Simulation summary

| Compound | Space group | Functional | N_3d(EF) of Ti in states/(eV·Ti atom) | N_4s(EF) of Ga in states/(eV·Ga atom) | N_4p(EF) of Ga in states/(eV·Ga atom) | N_2p(EF) of C in states/(eV·C atom) |
|---|---|---|---|---|---|---|
| orthorhombic titanium gallium carbide (Ti4GaC2) | Cmcm | r2SCAN meta-GGA | 0.77 | 0.007 | 0.15 | 0.075 |